scalar-relativistic r²SCAN predicts that an isolated pair of neutral N and Cd atoms (lowest electronic state found, classical scattering by the repulsive part of the potential, N striking Cd at rest, by laboratory energy) (remark: not checked against measurements) has a nuclear stopping cross section at 112 eV of 60.7 eV Å², a nuclear stopping cross section at 337 eV of 106 eV Å², a nuclear stopping cross section at 1125 eV of 177 eV Å² and a nuclear stopping cross section at 3374 eV of 237 eV Å². scalar-relativistic r²SCAN predicts that an isolated pair of neutral He and Re atoms (lowest electronic state found, classical scattering by the repulsive part of the potential, Re striking He at rest, by laboratory energy) (remark: not checked against measurements) has a nuclear stopping cross section at 4752 eV of 336 eV Å², a nuclear stopping cross section at 14256 eV of 533 eV Å², a nuclear stopping cross section at 47521 eV of 768 eV Å² and a nuclear stopping cross section at 142564 eV of 925 eV Å². scalar-relativistic r²SCAN gives an isolated pair of neutral K and Te atoms (lowest electronic state found, classical scattering by the repulsive part of the potential, K striking Te at rest, by laboratory energy) (remark: not checked against measurements) a nuclear stopping cross section at 131 eV of 231 eV Å², a nuclear stopping cross section at 392 eV of 406 eV Å², a nuclear stopping cross section at 1306 eV of 676 eV Å² and a nuclear stopping cross section at 3919 eV of 994 eV Å². scalar-relativistic r²SCAN gives the Fe + Rb system (two neutral atoms in free space) (classical trajectories on the repulsive branch of the lowest potential curve found, Fe impinging on stationary Rb, laboratory impact energy) (remark: not checked against measurements) a nuclear stopping cross section at 165 eV of 299 eV Å², a nuclear stopping cross section at 496 eV of 563 eV Å², a nuclear stopping cross section at 1653 eV of 1040 eV Å² and a nuclear stopping cross section at 4960 eV of 1570 eV Å². scalar-relativistic r²SCAN gives the S + Cd system (two neutral atoms in free space) (classical trajectories on the repulsive branch of the lowest potential curve found, S impinging on stationary Cd, laboratory impact energy) (remark: not checked against measurements) a nuclear stopping cross section at 129 eV of 171 eV Å², a nuclear stopping cross section at 386 eV of 317 eV Å², a nuclear stopping cross section at 1285 eV of 564 eV Å² and a nuclear stopping cross section at 3856 eV of 818 eV Å². scalar-relativistic r²SCAN gives the Ca + Cd system (two neutral atoms in free space) (classical trajectories on the repulsive branch of the lowest potential curve found, Ca impinging on stationary Cd, laboratory impact energy) (remark: not checked against measurements) a nuclear stopping cross section at 136 eV of 227 eV Å², a nuclear stopping cross section at 407 eV of 405 eV Å², a nuclear stopping cross section at 1357 eV of 726 eV Å² and a nuclear stopping cross section at 4070 eV of 1090 eV Å². scalar-relativistic r²SCAN gives the C + Na system (two neutral atoms in free space) (classical trajectories on the repulsive branch of the lowest potential curve found, C impinging on stationary Na, laboratory impact energy) (remark: not checked against measurements) a nuclear stopping cross section at 152 eV of 104 eV Å², a nuclear stopping cross section at 457 eV of 159 eV Å², a nuclear stopping cross section at 1522 eV of 216 eV Å² and a nuclear stopping cross section at 4567 eV of 217 eV Å². scalar-relativistic r²SCAN predicts that an isolated pair of neutral La and Ta atoms (lowest electronic state found, classical scattering by the repulsive part of the potential, La striking Ta at rest, by laboratory energy) (remark: not checked against measurements) has a nuclear stopping cross section at 177 eV of 482 eV Å², a nuclear stopping cross section at 530 eV of 959 eV Å², a nuclear stopping cross section at 1768 eV of 1860 eV Å² and a nuclear stopping cross section at 5303 eV of 3160 eV Å². scalar-relativistic r²SCAN gives the B + Cd system (two neutral atoms in free space) (classical trajectories on the repulsive branch of the lowest potential curve found, B impinging on stationary Cd, laboratory impact energy) (remark: not checked against measurements) a nuclear stopping cross section at 110 eV of 43.5 eV Å², a nuclear stopping cross section at 329 eV of 74.8 eV Å², a nuclear stopping cross section at 1096 eV of 116 eV Å² and a nuclear stopping cross section at 3288 eV of 148 eV Å². scalar-relativistic r²SCAN predicts that an isolated pair of neutral Pd and Lu atoms (lowest electronic state found, classical scattering by the repulsive part of the potential, Pd striking Lu at rest, by laboratory energy) (remark: not checked against measurements) has a nuclear stopping cross section at 161 eV of 361 eV Å², a nuclear stopping cross section at 482 eV of 725 eV Å², a nuclear stopping cross section at 1608 eV of 1440 eV Å² and a nuclear stopping cross section at 4825 eV of 2460 eV Å². scalar-relativistic r²SCAN gives an isolated pair of neutral Nb and Pd atoms (lowest electronic state found, classical scattering by the repulsive part of the potential, Pd striking Nb at rest, by laboratory energy) (remark: not checked against measurements) a nuclear stopping cross section at 215 eV of 488 eV Å², a nuclear stopping cross section at 644 eV of 972 eV Å², a nuclear stopping cross section at 2145 eV of 1900 eV Å² and a nuclear stopping cross section at 6436 eV of 3060 eV Å². scalar-relativistic r²SCAN predicts that the Sn + Au system (two neutral atoms in free space) (classical trajectories on the repulsive branch of the lowest potential curve found, Au impinging on stationary Sn, laboratory impact energy) (remark: not checked against measurements) has a nuclear stopping cross section at 266 eV of 718 eV Å², a nuclear stopping cross section at 798 eV of 1430 eV Å², a nuclear stopping cross section at 2659 eV of 2750 eV Å² and a nuclear stopping cross section at 7978 eV of 4630 eV Å². scalar-relativistic r²SCAN predicts that the Cl + Ni system (two neutral atoms in free space) (classical trajectories on the repulsive branch of the lowest potential curve found, Cl impinging on stationary Ni, laboratory impact energy) (remark: not checked against measurements) has a nuclear stopping cross section at 160 eV of 219 eV Å², a nuclear stopping cross section at 481 eV of 399 eV Å², a nuclear stopping cross section at 1604 eV of 713 eV Å² and a nuclear stopping cross section at 4812 eV of 1010 eV Å². scalar-relativistic r²SCAN gives an isolated pair of neutral Si and Co atoms (lowest electronic state found, classical scattering by the repulsive part of the potential, Si striking Co at rest, by laboratory energy) (remark: not checked against measurements) a nuclear stopping cross section at 148 eV of 181 eV Å², a nuclear stopping cross section at 443 eV of 334 eV Å², a nuclear stopping cross section at 1477 eV of 548 eV Å² and a nuclear stopping cross section at 4430 eV of 758 eV Å². scalar-relativistic r²SCAN predicts that an isolated pair of neutral Al and Ga atoms (lowest electronic state found, classical scattering by the repulsive part of the potential, Al striking Ga at rest, by laboratory energy) (remark: not checked against measurements) has a nuclear stopping cross section at 139 eV of 169 eV Å², a nuclear stopping cross section at 416 eV of 298 eV Å², a nuclear stopping cross section at 1387 eV of 493 eV Å² and a nuclear stopping cross section at 4161 eV of 681 eV Å². scalar-relativistic r²SCAN gives the Rb + La system (two neutral atoms in free space) (classical trajectories on the repulsive branch of the lowest potential curve found, La impinging on stationary Rb, laboratory impact energy) (remark: not checked against measurements) a nuclear stopping cross section at 263 eV of 729 eV Å², a nuclear stopping cross section at 788 eV of 1320 eV Å², a nuclear stopping cross section at 2625 eV of 2330 eV Å² and a nuclear stopping cross section at 7876 eV of 3700 eV Å². scalar-relativistic r²SCAN predicts that an isolated pair of neutral F and Re atoms (lowest electronic state found, classical scattering by the repulsive part of the potential, Re striking F at rest, by laboratory energy) (remark: not checked against measurements) has a nuclear stopping cross section at 1080 eV of 528 eV Å², a nuclear stopping cross section at 3240 eV of 991 eV Å², a nuclear stopping cross section at 10801 eV of 1780 eV Å² and a nuclear stopping cross section at 32404 eV of 2640 eV Å². scalar-relativistic r²SCAN predicts that the Ar + Nb system (two neutral atoms in free space) (classical trajectories on the repulsive branch of the lowest potential curve found, Ar impinging on stationary Nb, laboratory impact energy) (remark: not checked against measurements) has a nuclear stopping cross section at 143 eV of 251 eV Å², a nuclear stopping cross section at 429 eV of 448 eV Å², a nuclear stopping cross section at 1430 eV of 751 eV Å² and a nuclear stopping cross section at 4290 eV of 1080 eV Å². scalar-relativistic r²SCAN gives an isolated pair of neutral F and V atoms (lowest electronic state found, classical scattering by the repulsive part of the potential, V striking F at rest, by laboratory energy) (remark: not checked against measurements) a nuclear stopping cross section at 368 eV of 314 eV Å², a nuclear stopping cross section at 1104 eV of 544 eV Å², a nuclear stopping cross section at 3681 eV of 898 eV Å² and a nuclear stopping cross section at 11044 eV of 1140 eV Å². scalar-relativistic r²SCAN gives the Li + Bi system (two neutral atoms in free space) (classical trajectories on the repulsive branch of the lowest potential curve found, Bi impinging on stationary Li, laboratory impact energy) (remark: not checked against measurements) a nuclear stopping cross section at 3111 eV of 483 eV Å², a nuclear stopping cross section at 9334 eV of 777 eV Å², a nuclear stopping cross section at 31112 eV of 1130 eV Å² and a nuclear stopping cross section at 93337 eV of 1420 eV Å². scalar-relativistic r²SCAN gives the Na + I system (two neutral atoms in free space) (classical trajectories on the repulsive branch of the lowest potential curve found, Na impinging on stationary I, laboratory impact energy) (remark: not checked against measurements) a nuclear stopping cross section at 118 eV of 114 eV Å², a nuclear stopping cross section at 354 eV of 205 eV Å², a nuclear stopping cross section at 1181 eV of 342 eV Å² and a nuclear stopping cross section at 3543 eV of 479 eV Å². scalar-relativistic r²SCAN predicts that the P + Ta system (two neutral atoms in free space) (classical trajectories on the repulsive branch of the lowest potential curve found, P impinging on stationary Ta, laboratory impact energy) (remark: not checked against measurements) has a nuclear stopping cross section at 117 eV of 116 eV Å², a nuclear stopping cross section at 351 eV of 215 eV Å², a nuclear stopping cross section at 1171 eV of 374 eV Å² and a nuclear stopping cross section at 3514 eV of 575 eV Å². scalar-relativistic r²SCAN predicts that an isolated pair of neutral Ag and Bi atoms (lowest electronic state found, classical scattering by the repulsive part of the potential, Bi striking Ag at rest, by laboratory energy) (remark: not checked against measurements) has a nuclear stopping cross section at 294 eV of 770 eV Å², a nuclear stopping cross section at 881 eV of 1530 eV Å², a nuclear stopping cross section at 2937 eV of 2940 eV Å² and a nuclear stopping cross section at 8812 eV of 4960 eV Å². scalar-relativistic r²SCAN predicts that the Pd + Tl system (two neutral atoms in free space) (classical trajectories on the repulsive branch of the lowest potential curve found, Pd impinging on stationary Tl, laboratory impact energy) (remark: not checked against measurements) has a nuclear stopping cross section at 152 eV of 391 eV Å², a nuclear stopping cross section at 456 eV of 767 eV Å², a nuclear stopping cross section at 1521 eV of 1470 eV Å² and a nuclear stopping cross section at 4562 eV of 2480 eV Å².